DFT-PBE gives a neutral selenium-site vacancy (VSe) (next to 1 Bi and 2 In) in a sheet of BiInSe$_{3}$ (20-atom cell) a distance between the outermost atomic planes of 6.841 angstrom, a mean outward relaxation of the nearest neighbours around the defect of 0.164 angstrom and a largest displacement magnitude among host-lattice atoms of 0.293 angstrom.

DFT-PBEsol gives a neutral Te vacancy (site 1 of 6) in a sheet of InSb3Te6 (20-atom cell) a distance between the outermost atomic planes of 7.450 angstrom, a mean outward relaxation of the nearest neighbours around the defect of 0.124 angstrom and a largest displacement magnitude among host-lattice atoms of 0.256 angstrom.

DFT-PBEsol predicts that a neutral tellurium-site vacancy (VTe) (next to 2 Bi and 1 Sb) in a sheet of BiSbSeTe$_{2}$ (20-atom cell) has a distance between the outermost atomic planes of 7.082 angstrom, a mean outward relaxation of the nearest neighbours around the defect of -0.113 angstrom and a largest displacement magnitude among host-lattice atoms of 0.292 angstrom.

DFT-PBEsol predicts that a film with its surfaces parallel to the (111) planes of CoSi$_{2}$ (about 9 Å thick) (remark: doubtful) has a distance between the outermost atomic planes of 7.516 angstrom.

DFT-PBEsol gives neutral antisite tellurium on the selenium sublattice (TeSe) (6-fold site) in a sheet of SSb$_{4}$Se$_{2}$Te$_{3}$ (20-atom cell) a distance between the outermost atomic planes of 7.312 angstrom, a mean outward relaxation of the nearest neighbours around the defect of 0.092 angstrom and a largest displacement magnitude among host-lattice atoms of 0.198 angstrom.

DFT-PBEsol gives a neutral sulfur-site vacancy (VS) in a sheet of S$_{2}$Sn (36-atom cell) a distance between the outermost atomic planes of 3.334 angstrom, a mean outward relaxation of the nearest neighbours around the defect of 0.090 angstrom and a largest displacement magnitude among host-lattice atoms of 0.564 angstrom.

r2SCAN+rVV10 gives a 2D sheet of rhombohedral BN (4 layers) (remark: doubtful) a distance between the outermost atomic planes of 9.823 angstrom.

DFT-PBEsol predicts that a neutral bismuth-site vacancy (VBi) (next to 1 Se and 5 Te) in a sheet of Bi$_{2}$Sb$_{2}$SeTe$_{5}$ (20-atom cell) has a distance between the outermost atomic planes of 7.449 angstrom, a mean outward relaxation of the nearest neighbours around the defect of 0.001 angstrom and a largest displacement magnitude among host-lattice atoms of 1.881 angstrom.

DFT (LDA) gives a neutral W vacancy in a sheet of WS2 (36-atom cell) a distance between the outermost atomic planes of 3.116 angstrom, a mean outward relaxation of the nearest neighbours around the defect of 0.022 angstrom and a largest displacement magnitude among host-lattice atoms of 0.050 angstrom.

DFT-PBE gives a neutral oxygen-site vacancy (VO) in a sheet of HfO$_{2}$ (36-atom cell) a distance between the outermost atomic planes of 1.986 angstrom, a mean outward relaxation of the nearest neighbours around the defect of 0.029 angstrom and a largest displacement magnitude among host-lattice atoms of 0.051 angstrom.

DFT-PBEsol gives phosphorus incorporated on the selenium sublattice (PSe) in a sheet of HfSe$_{2}$ (under -0.8% of biaxial strain in its plane, 4.17% P) a distance between the outermost atomic planes of 3.199 angstrom, an average of the 3 shortest interatomic distances from the doping site of 2.510 angstrom and a per-atom area change ΔA/A$_{0}$ of 0.000 %.

DFT-PBEsol predicts that antimony incorporated on the selenium sublattice (SbSe) in a sheet of In$_{2}$SSe (25% Sb) has a distance between the outermost atomic planes of 5.759 angstrom, an average of the 3 shortest interatomic distances from the doping site of 2.831 angstrom and a per-atom area change ΔA/A$_{0}$ of -1.241 %.

DFT-PBE gives antimony incorporated on the lead sublattice (SbPb) in a sheet of Br$_{2}$Pb (11.1% Sb) a distance between the outermost atomic planes of 3.311 angstrom, an average of the 6 shortest interatomic distances from the doping site of 2.947 angstrom and a per-atom area change ΔA/A$_{0}$ of 1.484 %.

DFT (LDA) predicts that neutral antisite sulfur on the hafnium sublattice (SHf) in a sheet of HfS$_{2}$ (36-atom cell) has a distance between the outermost atomic planes of 2.913 angstrom and a largest displacement magnitude among host-lattice atoms of 0.166 angstrom.

DFT-PBE gives germanium incorporated on the aluminum sublattice (GeAl) in a sheet of AlN$_{2}$P (25% Ge) a distance between the outermost atomic planes of 3.724 angstrom, an average of the 3 shortest interatomic distances from the doping site of 1.915 angstrom and a per-atom area change ΔA/A$_{0}$ of 1.893 %.

DFT-PBEsol gives a neutral Sb vacancy (6-fold site) in a sheet of Sb2Se3 (30-atom cell) a distance between the outermost atomic planes of 5.800 angstrom, a mean outward relaxation of the nearest neighbours around the defect of -0.033 angstrom and a largest displacement magnitude among host-lattice atoms of 0.440 angstrom.

DFT-PBEsol gives germanium incorporated on the phosphorus sublattice (GeP) (site 1 of 2) in a sheet of BrClP$_{2}$Zr$_{2}$ (under -2% of biaxial strain in its plane, 25% Ge) a distance between the outermost atomic planes of 7.886 angstrom, an average of the 7 shortest interatomic distances from the doping site of 2.657 angstrom and a per-atom area change ΔA/A$_{0}$ of 0.000 %.

DFT-PBEsol predicts that a neutral bismuth-site vacancy (VBi) in a sheet of BiSbTe$_{3}$ (20-atom cell) (remark: doubtful: the cell, or its vacuum, may be too small for this result) has a distance between the outermost atomic planes of 7.883 angstrom, a mean outward relaxation of the nearest neighbours around the defect of 0.182 angstrom and a largest displacement magnitude among host-lattice atoms of 2.385 angstrom.

DFT-PBEsol predicts that neutral antisite carbon on the chlorine sublattice (CCl) (site 1 of 2) in a sheet of CCl$_{4}$OSc$_{4}$ (20-atom cell) has a distance between the outermost atomic planes of 5.798 angstrom, a mean outward relaxation of the nearest neighbours around the defect of -0.122 angstrom and a largest displacement magnitude among host-lattice atoms of 0.169 angstrom.

DFT-r2SCAN gives a neutral indium-site vacancy (VIn) in a sheet of GaInS$_{2}$ (36-atom cell) a distance between the outermost atomic planes of 5.157 angstrom, a mean outward relaxation of the nearest neighbours around the defect of -0.401 angstrom and a largest displacement magnitude among host-lattice atoms of 1.772 angstrom.

DFT-PBE predicts that a neutral gallium-site vacancy (VGa) in a sheet of GaTe (36-atom cell) has a distance between the outermost atomic planes of 5.242 angstrom, a mean outward relaxation of the nearest neighbours around the defect of -0.655 angstrom and a largest displacement magnitude among host-lattice atoms of 1.678 angstrom.

DFT-PBEsol predicts that neutral antisite zirconium on the hafnium sublattice (ZrHf) in a sheet of HfSe$_{4}$Zr (36-atom cell) has a distance between the outermost atomic planes of 3.169 angstrom, a mean outward relaxation of the nearest neighbours around the defect of 0.020 angstrom and a largest displacement magnitude among host-lattice atoms of 0.021 angstrom.

DFT (LDA) gives a neutral nitrogen-site vacancy (VN) in a sheet of B$_{2}$InN$_{3}$ (24-atom cell) a distance between the outermost atomic planes of 1.230 angstrom, a mean outward relaxation of the nearest neighbours around the defect of 0.340 angstrom and a largest displacement magnitude among host-lattice atoms of 1.063 angstrom.

DFT-PBE predicts that a neutral selenium-site vacancy (VSe) in a sheet of S$_{3}$SeSn$_{2}$ (36-atom cell) (remark: doubtful: the cell's symmetry or starting geometry may have kept it from a lower structure) has a distance between the outermost atomic planes of 3.462 angstrom, a mean outward relaxation of the nearest neighbours around the defect of 0.319 angstrom and a largest displacement magnitude among host-lattice atoms of 0.321 angstrom.

DFT-PBEsol predicts that selenium incorporated on the chlorine sublattice (Se$_{\mathrm{Cl}}$) in a sheet of ClOV (25% Se) has a distance between the outermost atomic planes of 5.255 angstrom, an average of the 2 shortest interatomic distances from the doping site of 2.339 angstrom and a per-atom area change ΔA/A$_{0}$ of -2.192 %.

DFT-r2SCAN gives a neutral sulfur-site vacancy (VS) in a sheet of SSeZr (36-atom cell) a distance between the outermost atomic planes of 3.253 angstrom, a mean outward relaxation of the nearest neighbours around the defect of 0.419 angstrom and a largest displacement magnitude among host-lattice atoms of 0.422 angstrom.

DFT-PBE predicts that a neutral W-on-Se antisite in a sheet of WSe2 (36-atom cell) has a distance between the outermost atomic planes of 3.474 angstrom, a mean outward relaxation of the nearest neighbours around the defect of 0.020 angstrom and a largest displacement magnitude among host-lattice atoms of 0.092 angstrom.

DFT-PBEsol predicts that iodine incorporated on the tellurium sublattice (ITe) in a sheet of Te$_{2}$W (under +2% of biaxial strain in its plane, 12.5% I) has a distance between the outermost atomic planes of 3.634 angstrom, an average of the 3 shortest interatomic distances from the doping site of 2.777 angstrom and a per-atom area change ΔA/A$_{0}$ of 0.000 %.

DFT-PBEsol gives a neutral platinum-site vacancy (VPt) in a sheet of PtS$_{2}$ (under +2% of biaxial strain in its plane, 36-atom cell) a distance between the outermost atomic planes of 3.318 angstrom, a mean outward relaxation of the nearest neighbours around the defect of -0.117 angstrom and a largest displacement magnitude among host-lattice atoms of 0.598 angstrom.

DFT-PBEsol predicts that Nb substituting for V in a sheet of VSe2 (under +1.5% of biaxial strain in its plane, 25% Nb) (remark: not the ground state) has a distance between the outermost atomic planes of 3.232 angstrom, an average of the 6 shortest interatomic distances from the doping site of 2.555 angstrom and a per-atom area change ΔA/A$_{0}$ of 0.000 %.

DFT-PBE gives tantalum incorporated on the niobium sublattice (TaNb) in a sheet of NbSSe (under +1% of biaxial strain in its plane, 14.3% Ta) a distance between the outermost atomic planes of 3.232 angstrom, an average of the 6 shortest interatomic distances from the doping site of 2.550 angstrom and a per-atom area change ΔA/A$_{0}$ of 0.000 %.

DFT-PBE gives a neutral hafnium-site vacancy (VHf) in a sheet of HfPtS$_{6}$Zr (36-atom cell) a distance between the outermost atomic planes of 2.969 angstrom, a mean outward relaxation of the nearest neighbours around the defect of -0.112 angstrom and a largest displacement magnitude among host-lattice atoms of 0.244 angstrom.